DFT results

- vacuum-separated Hf0.5Zr0.5O2 (001) slab containing 6 cation layers and constructed from the monoclinic structure (space group P21/c), Hf–Zr plane-alternated film, 2×1 periodicity, bare, 2 Lu_Hf and 1 V_O per cell of area 53 Å², dopants in the second cation layer on the lower-vacuum-level side of the undoped film: r2SCAN+rVV10 (remark: not checked against measurements) site-averaged lutetium effective coordination number 5.8, avg. bond length (Lu) 2.183 angstrom, mean net atomic charge of Lu from Bader analysis 2.10 e, Lu–Lu nearest-neighbour separation 3.51 angstrom, shortest Lu–V_O distance 2.08 angstrom, change in bond vectors far from the dopant atoms (mean) 0.06 angstrom